Task: estimate the DFT (PBE) result for a (001)-oriented alpha-PbO2-type GeO₂ surface (space group Pbcn) (t_film = 7.3 Å) (remark: doubtful).
Answer: specific surface energy 1.08 J m-2

Q: What does DFT (r2SCAN) give for Mg2Zn5CdO8 (space group P1)?
A: The calculated VBM–CBM gap is 1.54 eV.

Task: estimate the rigid-ion Morse (force field) result for BaSrO2 (space group P4/mmm).
Answer: ω_max(Γ) of the simulation cell 422.7 1/cm

Task: estimate the AM05 result for a (112̄0)-oriented Ga₃B₂As₄Sb surface (space group R3m) (t_film = 3.9 Å).
Answer: IP 5.13 eV

Q: What does DFT (PBEsol) give for a substitutional Ge impurity at the Si site (Ge_Si) (site 3 of 4) in Ni₃CoSi₄ (space group Pm) (sublattice concentration 1/16)?
A: The substitution energy is 0.58 eV.

Q: What does PET-OMat-S (machine-learned potential) give for ordered BaSi₁.₂₅Ge₀.₇₅ (space group C2)?
A: The bulk modulus B_0 is 40 GPa.

Task: estimate the DFT (PBE) result for a neutral Ti-on-Si antisite in TiSiGe (space group P2/c) (24-atom cell, from the pure elements) (remark: doubtful: it includes the strain energy of another functional's geometry).
Answer: ΔE_f 0.78 eV

Task: estimate the DFT (LDA) result for a (101̄0)-oriented NiMnS₂ surface (space group R3̄m) (t_film = 5.8 Å) (remark: doubtful).
Answer: net magnetization 0.29 Bohr magnetons per atom

Q: What does DFT (r2SCAN) give for a (112̄0)-oriented ordered Ga₀.₅Al₀.₅P surface (space group P3m1) (t_film = 5.8 Å)?
A: The avg. NN distance r_NN is 2.326 Å, the extent of the slab's atomic coordinates along the surface normal is 4.192 Å and the closest atom–atom distance is 2.293 Å.

Q: What does DFT (PBEsol) give for Bi substituting for Se (next to 1 Sn and 2 Ti) in a sheet of TiSnSe4 (6.25% Bi)?
A: The thickness between the outermost atoms is 3.704 Å, the average nearest-neighbor distance at the 3-coordinate dopant site is 2.884 Å and the relative change in area per atom is 3.664 %.

Task: estimate the SevenNet-l3i5 (machine-learned potential) result for a (010)-oriented NiCoSi₂ surface (space group Pmc2₁) (t_film = 23.0 Å).
Answer: specific surface energy 2.66 J m-2

Q: What does DFT (r2SCAN) give for Ta (space group Im3̄m)?
A: The mean density of states in a window of roughly ±0.2 eV centred on E_F is 1.232 states/eV per atom and the average v_F is 6.312 10⁵ m/s.